According to r2SCAN with half a core hole, an O atom (neighbours Ga at 1.83 Å (which has 4 O), Zn at 1.94 Å (4 O), In at 2.18 Å (5 O)) in amorphous 1:3:6 indium-gallium-zinc oxide (pristine, quenched model 3, 1 eV broadening, energies calibrated against the measured ZnO peak) (remark: such values missed their lab check; a learned potential made the glass) has an O K-edge onset energy (σ = 0.25 Mb) of 532.01 eV, a normalized first moment of the O K-edge XAS spectrum over 528–548 eV of 538.47 eV, an E_peak (O K-edge XAS, peak 1 of 2) of 535.2 eV and an E_peak (O K-edge XAS, 2nd of 2 peaks) of 537.4 eV. According to r2SCAN with a full core hole, an O atom (neighbours Zn at 2.02 Å (which has 4 O), In at 2.05 Å (5 O), In at 2.25 Å (5 O), In at 2.34 Å (6 O)) in a-InGaZnO4 (pristine, quenched model 5, 1 eV broadening, energies calibrated against the measured ZnO peak) (remark: such values missed their lab check; a learned potential made the glass) has an O K-edge onset energy (σ = 0.25 Mb) of 531.71 eV, a normalized first moment of the O K-edge XAS spectrum over 528–548 eV of 538.17 eV, an E_peak (O K-edge XAS, peak 1 of 4) of 533.2 eV, an E_peak (O K-edge XAS, 2nd of 4 peaks) of 537.1 eV, an oxygen K-edge NEXAFS peak position (3rd peak out of 4) of 539.7 eV and an energy of the 4th of 4 peaks in the oxygen K-edge X-ray absorption spectrum of 542.7 eV. According to LAK with a full core hole on r2SCAN geometries, the mean spectrum of 8 random O atoms in amorphous 4:1:1 indium-gallium-zinc oxide (pristine, quenched model 4, 1 eV broadening, energies calibrated against the measured ZnO peak) (remark: such values missed their lab check; a learned potential made the glass) has an O K-edge onset energy (σ = 0.25 Mb) of 531.82 eV, a normalized first moment of the O K-edge XAS spectrum over 528–548 eV of 538.26 eV, an E_peak (O K-edge XAS, peak 1 of 2) of 533.9 eV and an E_peak (O K-edge XAS, 2nd of 2 peaks) of 538.0 eV. According to r2SCAN with half a core hole, an O atom (neighbours In at 2.02 Å (which has 5 O), In at 2.06 Å (6 O), In at 2.16 Å (5 O)) in amorphous indium-zinc oxide (1:1 In:Zn) (pristine, quenched model 1, 1 eV broadening, energies calibrated against the measured ZnO peak) (remark: such values missed their lab check; a learned potential made the glass) has an O K-edge onset energy (σ = 0.25 Mb) of 531.17 eV, a normalized first moment of the O K-edge XAS spectrum over 528–548 eV of 538.31 eV, an E_peak (O K-edge XAS, peak 1 of 2) of 533.4 eV and an E_peak (O K-edge XAS, 2nd of 2 peaks) of 538.9 eV.